Calculated properties

According to DFT (PBEsol), a neutral tin-on-magnesium antisite (SnMg) (site 3 of 5) in Sn3InMg12 (space group P4/mmm, tetragonal) (32-atom cell) has a DOS near EF (about ±0.4 eV) of 0.367 states/eV per atom.
According to r2SCAN meta-GGA, KNaTl2O2 (space group Cm) has a formation energy of -1.07 eV atom⁻¹.
At the HSE06 hybrid DFT level, the (11-20) surface of AlZnCu2Sc4 (space group R-3m, rhombohedral) (9.3 Å film) (remark: doubtful: it includes the strain energy of another functional's geometry) shows a surface energy σ of 1.41 J/m².
At the MACE-MPA-0 (machine-learned potential) level, a magnesium atom occupying a calcium lattice site (MgCa) in β-CaB2H8 (space group P42/m, tetragonal) (1 in 4) shows a substitutional energy of 2.10 eV.
At the DFT (PBEsol) level, InGa4AlAs6 (space group P3) shows an average volume per atom of 23.6 A^3/atom.
At the HSE06 hybrid DFT level, TiMoGe2Si2 (space group F222) shows a DOS near EF (about ±0.4 eV) of 0.242 states/eV per atom.
At the r²SCAN+D4 level, the (010) surface of HgCaSrP2 (space group Cmc21, orthorhombic) (8.3 Å film) shows a surface energy σ of 0.91 J/m².
According to SCAN, a neutral Na interstitial in NaRuBi2O6 (space group R3) (30-atom cell, from the pure elements) (remark: doubtful: it includes the strain energy of another functional's geometry) has a formation energy of -0.67 eV.
According to TM, CuAgSr (space group P-6m2, hexagonal) has a DOS near EF (about ±0.2 eV) of 0.392 states/eV per atom and an average electron speed at the Fermi level of 7.192 10⁵ m/s.
At the r2SCAN meta-GGA level, the (001) surface of BaSO4 (space group Pnma) (10.7 Å film) shows an ionisation energy of 6.92 eV.
At the DFT (PBEsol) level, the (10-10) surface of RuCoNi2 (space group R-3m) (5.1 Å film) shows an average nearest-neighbor distance of 2.406 Å, a z_max − z_min of the slab's atomic positions of 4.372 Å and a minimum atomic pair distance r_min of 2.350 Å.
At the r²SCAN+D3(BJ)-ATM level, the (001) surface of BaIrGe (space group P213) (10.1 Å film) shows a work function φ of 2.66 eV.
At the PET-OMat-S (machine-learned potential) level, the (10-11) surface of Al2Mn2V3 (space group R-3m, rhombohedral) (7.0 Å film) shows a surface energy σ of 2.84 J/m².
According to HSE06 hybrid DFT, Ge2ZrF8 (space group C2/m, monoclinic) has a calculated bandgap energy of 5.64 eV.
At the r2SCAN meta-GGA level, Pb6Te3Se2S (space group Pmm2, orthorhombic) (remark: doubtful) shows a directional harmonic mean hole mass ⟨1/mh*⟩⁻¹ of 0.125 mₑ.
At the r2SCAN meta-GGA level, a copper atom occupying a palladium lattice site (CuPd) in Ni2PtPdGe2 (space group P4mm, tetragonal) (1 in 4) shows a unit cell dimension a of 3.644 Å, a c of 6.108 Å, an average distance from the dopant site to its 13 nearest neighbors of 2.825 Å and a relative change in mean atomic volume of -0.109 %.
At the vdW-DF3-opt1 level, the (100) surface of Mo2Ti2N3 (space group I4/mmm, tetragonal) (10.5 Å film) shows a DOS near EF (about ±0.2 eV) of 0.534 states/eV per atom.
At the PBEsol+DMFT level, NiPt2Mg (space group I4/mmm, tetragonal) shows a largest lasting magnetic moment of any d shell in the paramagnetic regime of 0.536 μB, an instantaneous d-shell moment (maximum over sites) of 1.029 μB and a quasi-particle mass in units of the bare band mass of 2.213.
At the r²SCAN+D3(BJ) level, a sheet of USb2O6 (space group C2/m) (1 layer) shows an ionisation energy of 6.62 eV.
According to DFT (PBEsol), Zn5Pd2 (space group P4/mbm, tetragonal) has a frequency of the lowest Γ-point optical mode (negative values denote imaginary frequencies) of 46.61 cm-1.
According to SevenNet-l3i5 (machine-learned potential), Zn6Ni4SrBa (space group Amm2, orthorhombic) has a Hill-averaged shear modulus GH of 23.69 GPa, a modulus of elasticity (Hill average) of 64.31 GPa, an ω_max(Γ) of the simulation cell of 260.3 cm-1, a ΔE_mix vs. Cmcm SrNi2Zn3 and Cmcm BaNi2Zn3 of 1.833 meV per atom, a ν_VRH of 0.357 and a longitudinal wave velocity of the polycrystalline aggregate of 4.019 km s⁻¹.
According to r2SCAN meta-GGA, Rb2Li2PbO4 (space group C2/m) has a unit cell dimension a of 12.33 Å, a length of lattice vector b of 3.431 Å, a c of 6.503 Å, a ρ of 5.827 g/cc, an average nearest-neighbor distance of 2.199 Å and an angle between the a and c axes of the conventional cell of 109.2 deg.
At the HISS level, the (110) surface of Ag2BaSiSe2Te2 (space group Fmm2, orthorhombic) (7.3 Å film) shows a calculated bandgap energy of 2.76 eV.
According to HSE06+D3(BJ), a phosphorus atom occupying a sulfur lattice site (PS) (site 1 of 6) in TiZrHfS6 (space group P3m1, trigonal) (1 in 24) has a calculated occupied-unoccupied gap of 0.000 eV.